DFT results

CdPb4Se5 (I-4m2) by DFT (PBEsol) -> hole mass (harmonic mean over directions) 0.567 m_e
ordered Zn₂Sn₀.₅Si₀.₅O₄ (C2/m) by DFT (PBEsol) (remark: doubtful) -> hole mass (harmonic mean over directions) 1.488 m_e
SnSi₅C₆ (P3m1) by GFN1-xTB (tight binding) -> hole mass (harmonic mean over directions) 1.193 m_e
GaB2N2P (Cm) by mBJ -> hole mass (harmonic mean over directions) 1.458 m_e
ordered W₀.₅Mo₀.₅O₃ (Pmc2₁), biaxially strained by +1.5% in the (001) plane, cell otherwise fixed by rev-vdW-DF2 -> hole mass (harmonic mean over directions) 1.839 m_e, energy relative to the unstrained cell 5.006 meV/atom, mean in-plane stress, positive in tension 4.467 GPa
Pb2SnTi3O9 (P4/mmm) by DFT-LDA -> hole mass (harmonic mean over directions) 0.384 m_e
kesterite Ag₂ZnSiSe₄ by DFT (PBE) (remark: doubtful) -> hole mass (harmonic mean over directions) 0.284 m_e
Rb₂CsScF₆ (I4/m) by DFT-LDA (remark: doubtful) -> hole mass (harmonic mean over directions) 2.671 m_e
ordered Cd₀.₅Zn₀.₅MnTe₂ (R3m) by DFT (PBE) (remark: doubtful: the gap is so narrow that the bands may be inverted) -> hole mass (harmonic mean over directions) 0.170 m_e
B₃AlIn₂N₆ (P31m) by DFT-LDA -> hole mass (harmonic mean over directions) 0.688 m_e
AgYSTe (R3m) by DFT-LDA -> hole mass (harmonic mean over directions) 0.231 m_e
ordered Hf₀.₅Ti₀.₅Sn₀.₅Si₀.₅O₄ (I-4m2), at 4 GPa by DFT (PBEsol) -> hole mass (harmonic mean over directions) 1.412 m_e
GaAlN2 (Cm) by DFT (PBEsol) -> hole mass (harmonic mean over directions) 0.598 m_e
LiCuCl₂ (P4/mmm) by rSCAN -> hole mass (harmonic mean over directions) 0.940 m_e
BiCrO3 (R32) by r2SCAN meta-GGA -> hole mass (harmonic mean over directions) 0.984 m_e, shear modulus (Hill average) 44.63 GPa, Young's modulus (Hill average) 122.4 GPa, elastic constant C11 246.8 GPa, elastic constant C12 152.6 GPa, elastic constant C13 127.8 GPa
ZrSi₃O₈ (Fmm2), ε_biax = +1.5% in the (100) plane by DFT (PBEsol) (remark: doubtful) -> hole mass (harmonic mean over directions) 1.872 m_e
Ba3ZrTi2O9 (P4/mmm), +4.5% shear strain between [100] and [001] by r2SCAN meta-GGA (remark: doubtful) -> hole mass (harmonic mean over directions) 1.332 m_e
zirconium germanate (I-4m2), at 8 GPa by r2SCAN meta-GGA -> hole mass (harmonic mean over directions) 4.359 m_e
RbScO2 (P63/mmc), -3% biaxial strain in the (0001) plane by r2SCAN meta-GGA -> hole mass (harmonic mean over directions) 1.268 m_e, energy relative to the unstrained cell 24.74 meV/atom, mean in-plane stress, positive in tension -9.543 GPa
rocksalt magnesium sulphide (Fm-3m), ε_biax = -2% in the (001) plane by DFT (PBEsol) -> hole mass (harmonic mean over directions) 0.474 m_e, energy relative to the unstrained cell 8.196 meV/atom, mean in-plane stress, positive in tension -3.929 GPa
w-boron nitride (P6₃mc), +1.5% strain applied along the [0001] axis by PBEsol+D3(BJ) -> hole mass (harmonic mean over directions) 0.686 m_e, energy relative to the unstrained cell 4.011 meV/atom, uniaxial stress, positive in tension 15.26 GPa
Sc₂Ge₂Te₅ (P-3m1) by DFT-LDA -> hole mass (harmonic mean over directions) 0.529 m_e, shear modulus (Hill average) 24.97 GPa, Young's modulus (Hill average) 62.18 GPa, elastic constant C11 88.87 GPa, elastic constant C12 22.08 GPa
WSSe (Cm), ε_biax = +0.8% in the (100) plane by PBE+D3(BJ) -> hole mass (harmonic mean over directions) 0.713 m_e, energy relative to the unstrained cell 1.829 meV/atom, mean in-plane stress, positive in tension 2.046 GPa
ordered W₀.₅Mo₀.₅O₂ (P-6m2), ε_biax = -2% in the (0001) plane by DFT-LDA -> hole mass (harmonic mean over directions) 0.502 m_e, energy relative to the unstrained cell 21.73 meV/atom, mean in-plane stress, positive in tension -16.09 GPa
Ca₂F₃Cl (R3m), at 4 GPa by DFT (PBEsol) (remark: doubtful) -> hole mass (harmonic mean over directions) 1.880 m_e
MgSnGe₂N₄ (Cm), at 10 GPa by r2SCAN meta-GGA (remark: doubtful) -> hole mass (harmonic mean over directions) 0.772 m_e
CsRbPdHgI₆ (P4/nmm) by DFT (PBE) -> hole mass (harmonic mean over directions) 1.299 m_e, energy relative to the I-4m2 order -0.709 meV/atom
ordered Zr₀.₅Ti₀.₅O₂ (Cmmm) by DFT (PBEsol) -> hole mass (harmonic mean over directions) 1.990 m_e
polar orthorhombic zirconium dioxide, uniaxial [001] strain of +1.6%, laterally clamped by r2SCAN+rVV10 -> hole mass (harmonic mean over directions) 1.948 m_e, energy relative to the unstrained cell 3.155 meV/atom, uniaxial stress, positive in tension 6.063 GPa
Na₂HgO₂ (I4/mmm), biaxially strained by +2.4% in the (001) plane, cell otherwise fixed by DFT-LDA (remark: doubtful) -> hole mass (harmonic mean over directions) 1.738 m_e
tantala (Pbam), ε_biax = -1.2% in the (010) plane by DFT-LDA -> hole mass (harmonic mean over directions) 4.517 m_e, energy relative to the unstrained cell 1.339 meV/atom, mean in-plane stress, positive in tension -0.783 GPa
WTeMo₂O₁₂ (Cm) by DFT (PBEsol) (remark: doubtful) -> hole mass (harmonic mean over directions) 1.569 m_e